With r2SCAN+SOC, we obtain for a Bi atom occupying a Sn lattice site (next to 2 Ge and 2 Sn) in Si2GeSn (Pmm2, orthorhombic) (1 in 8) (remark: doubtful: it includes the strain energy of another functional's geometry) a substitutional energy of 0.99 eV.
Calculations on a N atom occupying a C lattice site in CsC2O2 (C2/m, monoclinic) (1 in 16) with MACE-MPA-0 (machine-learned potential) yield a substitutional energy of 1.27 eV.